the elementary step CH₃CH₂OH* + F* → CH₃CH₂O* + HF* on Pt(111) was studied in harmonic transition-state theory on r2SCAN+rVV10//rev-vdW-DF2 (remark: the same calculation in rev-vdW-DF2 missed its lab check on barriers; a lower minimum lies just before the saddle), where its log10 of the forward rate constant in s⁻¹ at 200 °C, per site at unit coverages equals 13.0, its log10 of the forward rate constant in s⁻¹ at 300 °C, per site at unit coverages equals 13.1 and its log10 of the forward rate constant in s⁻¹ at 400 °C, per site at unit coverages equals 13.1.

the reaction Rh(EtCp)(cod)* → Rh(EtCp)* + cod* on Rh(211) (cod: 1,5-cyclooctadiene) was studied in harmonic transition-state theory on r2SCAN+rVV10//rev-vdW-DF2 (remark: the same calculation in rev-vdW-DF2 missed its lab check on barriers; an adsorbate's ring lies on the surface, and has nearly left its metal; the barrier may be far too high, as the path may not begin at the reactant's lowest pose; DFT didn't follow the whole path; the slab's lower magnetic state isn't used), where its log₁₀ of the forward rate constant kf (s⁻¹) at 200 °C equals 7.6, its log₁₀ of the forward rate constant kf (s⁻¹) at 300 °C equals 8.5, its log₁₀ of the forward rate constant kf (s⁻¹) at 400 °C equals 9.0 and its log10 of the reverse rate constant in s⁻¹ at 300 °C, per site at unit coverages equals -6.7.

Within harmonic transition-state theory on r2SCAN+rVV10//rev-vdW-DF2, Mo–acac bond cleavage in Mo(acac)2 adsorbed on Mo(111) yielding surface-bound Mo(acac) and acac fragments (acac: acetylacetonate) (remark: the same calculation in rev-vdW-DF2 missed its lab check on barriers; an earlier saddle may be higher) is found to have a log₁₀ of the forward rate constant kf (s⁻¹) at 200 °C of 10.7, a log₁₀ of the forward rate constant kf (s⁻¹) at 300 °C of 11.1, a log₁₀ of the forward rate constant kf (s⁻¹) at 400 °C of 11.4 and a log10 of the reverse rate constant in s⁻¹ at 300 °C, per site at unit coverages of 9.1.

the reaction Ru(cyclo[CH2CHCHCHCHCH])(PhEt)* → Ru(PhEt)* + cyclo[CH2CHCHCHCHCH]* on Ru(0001) (PhEt: ethylbenzene) was studied in harmonic transition-state theory on r2SCAN+rVV10//rev-vdW-DF2 (remark: the same calculation in rev-vdW-DF2 missed its lab check on barriers; an adsorbate's ring lies on the surface, and has nearly left its metal; only an estimate, as no saddle converged), where its log₁₀ of the forward rate constant kf (s⁻¹) at 200 °C equals 8.4, its log₁₀ of the forward rate constant kf (s⁻¹) at 300 °C equals 9.3 and its log₁₀ of the forward rate constant kf (s⁻¹) at 400 °C equals 10.0.